Calculated properties

KAtF2 (R-3m); r2SCAN; me* 0.84 m_0
Hf3NiAl3Ge2 (P-62m); r2SCAN; elastic shear modulus 70.9 GPa; E 182 GPa; Poisson coefficient 0.28; ρ_calc 9.21 g/cm³; hydrostatic bulk modulus 138 GPa; universal anisotropy 0.63